B in place of one Al atom in the top plane of the Al-terminated NiAl(100) surface
functional: rev-vdW-DF2
remark: this method missed its lab check on pure metals; the clean slab may be magnetic
substitutional impurity formation energy (μ_B set by gaseous BH₃ minus 3/2 H₂, μ_Al by bulk solid Al): -0.03 eV

gaseous CH3CF3, name: 1,1,1-trifluoroethane
functional: binary-encounter-Bethe (BEB) theory on G0W0 levels//ωB97X-D3(BJ)
remark: not checked against measurements
k_ion (Maxwellian electrons, kBT = 2 eV): 1.9e-17 m³/s
k_ion (Maxwellian electrons, kBT = 3 eV): 3.4e-16 m³/s
k_ion (Maxwellian electrons, kBT = 5 eV): 4e-15 m³/s
k_ion (Maxwellian electrons, kBT = 10 eV): 3.2e-14 m³/s